Calculated properties

Formula, Space group, System, Functional, Heat of solution of Al [eV], Heat of solution of Al at saturation [eV], Change of volume by one atom of Al [Å³]
Ti4C3, "C2/m, monoclinic", dilute Al solute, DFT (r2SCAN), 1.52, 2.30, -0.5